Simulation summary

A (100) slab of LaCuAuGe2 (space group I-4m2) (4.3 Å thick film) was studied in DFT-HSE06, where its electronic DOS in a window of about ±0.2 eV centered on the Fermi energy equals 0.263 states/eV per atom.

A (110) slab of Nb2CrMn (space group Fm-3m) (6.5 Å thick film) was studied in MGGAC, where its electronic DOS in a window of about ±0.2 eV centered on the Fermi energy equals 0.741 states/eV per atom, its spin polarisation of the electronic states near the Fermi level equals -36.57 % and its maximum atom-resolved spin moment equals 3.191 μB.

Within DFT-PBEsol, a thin (100)-oriented layer of YPd2Au8 (≈7-Å-thick layer, indices in the ordered crystal's lattice basis) (remark: doubtful) is found to have an electronic DOS in a window of about ±0.2 eV centered on the Fermi energy of 0.434 states/eV per atom.

Within DFT-r2SCAN, a (0001) slab of D019 Ni3Al (8.1 Å thick film) is found to have an electronic DOS in a window of about ±0.2 eV centered on the Fermi energy of 0.867 states/eV per atom, a spin polarisation of the electronic states near the Fermi level of -62.16 % and a maximum atom-resolved spin moment of 0.416 μB.

Hf2MoZn2 (space group Cmmm) was studied in BEEF-vdW, where its electronic DOS in a window of about ±0.2 eV centered on the Fermi energy equals 0.816 states/eV per atom.

ordered ZrSe0.5Te1.5 (space group Pm) was studied in rev-vdW-DF2, where its electronic DOS in a window of about ±0.2 eV centered on the Fermi energy equals 0.261 states/eV per atom.

Within DFT-PBEsol, a (11-20) slab of PtNiF2 (space group R-3m) (8.4 Å thick film) is found to have an electronic DOS in a window of about ±0.2 eV centered on the Fermi energy of 0.690 states/eV per atom, a spin polarisation of the electronic states near the Fermi level of -48.30 % and a maximum atom-resolved spin moment of 1.654 μB.

A (110) slab of Sc2RuSn (space group P4/mmm) (9.1 Å thick film) was studied in DFT-PBEsol (remark: doubtful), where its electronic DOS in a window of about ±0.2 eV centered on the Fermi energy equals 0.840 states/eV per atom.